{"formula": "amorphous phase of InGaZnO₄ (3 K/ps quench)", "case": "O atom (bonded to 1 In and 3 Ga; 3.65 Å from the defect) at an O vacancy holding one H (charge +1; as H on metal; the missing O was bonded to 3 In and 1 Zn; nearest metals In at 2.1 Å, In at 2.1 Å, In at 2.5 Å, Zn at 2.7 Å and Ga at 3.1 Å)", "xc": "DFT (r2SCAN)", "remark": "such values missed their lab check; a learned potential made the glass", "C_Q (e²qQ/h) of ¹⁷O [MHz]": -2.71, "η (EFG)": 0.27}
{"formula": "amorphous SiO2 with 4.1 OH per nm²", "case": "reaction MoOF4 → MoOF3* + F* at a full inhibitor layer of (dimethylamino)trimethylsilane (bound by SiMe3(NMe2) + H* → SiC3H9* + C2H7N; 2.8 per nm²), 1.45 nm² cell", "xc": "ωB97M-V//r²SCAN+rVV10", "remark": "not checked against measurements; an unconfirmed saddle; one patch of a glass that a learned potential made; the slab has a lower form", "ΔE_TS (vs. separated reactants) [eV]": 0.44, "ΔE‡ (from the adsorbed state) [eV]": 0.93, "shift of the transition-state energy by the inhibitor, inhibited less uninhibited surface, each at its best site [eV]": 0.67}